DFT results

At the r²SCAN+U and HSE06 level, Y2VO5 [C2/c] shows an electronic permittivity of 3.79, an ionic permittivity of 11.3, a refractive index of 1.95, a birefringence of 0.077, a reflectance below the gap of 0.103 and an electronic polarisability of 12.9 Å³ per formula unit. According to r²SCAN+U and HSE06, rock salt manganous oxide [Fm-3m] has an electronic permittivity of 4.60, an ionic permittivity of 16.1, a refractive index of 2.15, a birefringence of 0.000, a reflectance below the gap of 0.133 and an electronic polarisability of 2.85 Å³ per formula unit. As measured, it has an electronic permittivity of 4.95 (NaCl type, infrared reflectivity oscillator fit) and a refractive index of 2.2 (manganosite, at 589 nm). According to r²SCAN+U and PBEsol+U, Ba3CoSb2O9 [P-3m1] has an electronic permittivity of 5.23, an ionic permittivity of 13.8, a refractive index of 2.29, a birefringence of 0.032, a reflectance below the gap of 0.153 and an electronic polarisability of 28.8 Å³ per formula unit. At the HSE06 level, SrCu2F6 [C2/m] shows an electronic permittivity of 2.17, a refractive index of 1.47, a birefringence of 0.067, a reflectance below the gap of 0.036 and an electronic polarisability of 8.60 Å³ per formula unit. According to HSE06, YCuSnSe2S [Cmcm] has an electronic permittivity of 10.0, a refractive index of 3.16, a birefringence of 0.141, a reflectance below the gap of 0.270 and an electronic polarisability of 24.3 Å³ per formula unit. At the HSE06 level, ZnMn2GeO6 [R3] shows an electronic permittivity of 5.74, a refractive index of 2.39, a birefringence of 0.129, a reflectance below the gap of 0.169 and an electronic polarisability of 14.8 Å³ per formula unit. According to r2SCAN, NaZn(SO4)F [C2/c] has an electronic permittivity of 2.52, a refractive index of 1.59, a birefringence of 0.032, a reflectance below the gap of 0.052, an electronic polarisability of 7.42 Å³ per formula unit and a highest polar longitudinal frequency of 1193 cm-1. At the r2SCAN level, C5A3 (C5A3) shows an electronic permittivity of 2.92, an ionic permittivity of 6.66, a refractive index of 1.71, a birefringence of 0.006, a reflectance below the gap of 0.068 and an electronic polarisability of 29.6 Å³ per formula unit. At the HSE06 level, RbSO4F [P-1] shows an electronic permittivity of 2.22, a refractive index of 1.49, a birefringence of 0.110, a reflectance below the gap of 0.039 and an electronic polarisability of 7.44 Å³ per formula unit. According to HSE06, SrMn2(PO4)2 [P-1] has an electronic permittivity of 2.76, a refractive index of 1.66, a birefringence of 0.015, a reflectance below the gap of 0.062 and an electronic polarisability of 15.2 Å³ per formula unit. According to r²SCAN and HSE06, CrBe2 Laves phase has an electronic permittivity of 20.6, an ionic permittivity of 1.60, a refractive index of 4.54, a birefringence of 0.236, a reflectance below the gap of 0.408 and an electronic polarisability of 5.89 Å³ per formula unit. According to r²SCAN and HSE06, Gd2W4O15 [P21/c] has an electronic permittivity of 3.17, an ionic permittivity of 4.95, a refractive index of 1.78, a birefringence of 0.049, a reflectance below the gap of 0.079 and an electronic polarisability of 34.4 Å³ per formula unit. At the HSE06 level, NaMoP2O7 [P21/c] shows an electronic permittivity of 2.82, a refractive index of 1.68, a birefringence of 0.045, a reflectance below the gap of 0.064 and an electronic polarisability of 12.4 Å³ per formula unit. At the HSE06 level, EuBi2O4Cl [P4/mmm] shows an electronic permittivity of 4.95, a refractive index of 2.22, a birefringence of 0.144, a reflectance below the gap of 0.144 and an electronic polarisability of 18.6 Å³ per formula unit. At the HSE06 level, CaCd2As2 [P-3m1] shows an electronic permittivity of 11.0, a refractive index of 3.31, a birefringence of 0.064, a reflectance below the gap of 0.288 and an electronic polarisability of 22.2 Å³ per formula unit. According to r²SCAN+U and HSE06, CrH2P3O10 [P21/c] has an electronic permittivity of 2.58, an ionic permittivity of 2.27, a refractive index of 1.61, a birefringence of 0.008, a reflectance below the gap of 0.054 and an electronic polarisability of 15.1 Å³ per formula unit. According to r2SCAN, Ba3Ti2S7 [I4/mmm] (remark: has imaginary modes) has an electronic permittivity of 11.5, a refractive index of 3.40, a birefringence of 0.727, a reflectance below the gap of 0.297, an electronic polarisability of 54.2 Å³ per formula unit and a highest polar longitudinal frequency of 388 cm-1. According to r2SCAN, ZrSi2O6 [C2/c] has an electronic permittivity of 2.99, an ionic permittivity of 4.41, a refractive index of 1.73, a birefringence of 0.057, a reflectance below the gap of 0.071 and an electronic polarisability of 11.0 Å³ per formula unit. According to HSE06, ZnRhF5 [C2/c] has an electronic permittivity of 2.77, a refractive index of 1.66, a birefringence of 0.027, a reflectance below the gap of 0.062 and an electronic polarisability of 7.77 Å³ per formula unit. At the HSE06 level, CaGaAlSe4 [P4/nbm] shows an electronic permittivity of 5.72, a refractive index of 2.39, a birefringence of 0.207, a reflectance below the gap of 0.168 and an electronic polarisability of 25.3 Å³ per formula unit. According to r²SCAN and r²SCAN+rVV10, MgCdSeS [R3m] has an electronic permittivity of 4.93, an ionic permittivity of 2.87, a refractive index of 2.22, a birefringence of 0.032, a reflectance below the gap of 0.144 and an electronic polarisability of 13.8 Å³ per formula unit. At the r2SCAN level, Sr3Sc2O5Se [P4/mmm] shows an electronic permittivity of 4.36, a refractive index of 2.09, a birefringence of 0.005, a reflectance below the gap of 0.124, an electronic polarisability of 23.0 Å³ per formula unit and a highest polar longitudinal frequency of 811 cm-1. According to r2SCAN, IGZO [Cmcm] has an electronic permittivity of 4.11, an ionic permittivity of 9.47, a refractive index of 2.03, a birefringence of 0.042, a reflectance below the gap of 0.115 and an electronic polarisability of 10.1 Å³ per formula unit. As measured, ZnInGaO4 (phase not stated) has an electronic permittivity of 3.6. At the r²SCAN and r²SCAN+rVV10 level, MgHgTe2 [Pmn21] shows an electronic permittivity of 7.84, an ionic permittivity of 4.87, a refractive index of 2.80, a birefringence of 0.136, a reflectance below the gap of 0.224 and an electronic polarisability of 22.6 Å³ per formula unit. At the HSE06 level, Bi2Hg3S2Cl8 [C2/m] shows an electronic permittivity of 4.53, a refractive index of 2.13, a birefringence of 0.161, a reflectance below the gap of 0.130 and an electronic polarisability of 51.3 Å³ per formula unit. At the r2SCAN level, anticotunnite disodium sulfide shows an electronic permittivity of 3.53, an ionic permittivity of 6.30, a refractive index of 1.88, a birefringence of 0.010, a reflectance below the gap of 0.093 and an electronic polarisability of 6.92 Å³ per formula unit. According to HSE06, ZrSeS2 [P21/m] has an electronic permittivity of 7.12, a refractive index of 2.67, a birefringence of 0.661, a reflectance below the gap of 0.207 and an electronic polarisability of 14.3 Å³ per formula unit. At the HSE06 level, Ba3TiO5 [I4/mcm] shows an electronic permittivity of 3.68, a refractive index of 1.92, a birefringence of 0.019, a reflectance below the gap of 0.099 and an electronic polarisability of 17.9 Å³ per formula unit. According to HSE06, Bi16O25 [I-42m] has an electronic permittivity of 10.1, a refractive index of 3.18, a birefringence of 0.947, a reflectance below the gap of 0.273 and an electronic polarisability of 123 Å³ per formula unit. According to r²SCAN and r²SCAN+rVV10, GaSiSe [R-3m] has an electronic permittivity of 8.00, an ionic permittivity of 1.83, a refractive index of 2.83, a birefringence of 0.316, a reflectance below the gap of 0.228 and an electronic polarisability of 11.6 Å³ per formula unit. At the r2SCAN level, Ca6SeS5 [C2/m] shows an electronic permittivity of 4.68, an ionic permittivity of 6.28, a refractive index of 2.16, a birefringence of 0.001, a reflectance below the gap of 0.135 and an electronic polarisability of 37.2 Å³ per formula unit. According to HSE06, Ba3In2MoO9 [P-3m1] has an electronic permittivity of 4.48, a refractive index of 2.12, a birefringence of 0.008, a reflectance below the gap of 0.128 and an electronic polarisability of 27.7 Å³ per formula unit.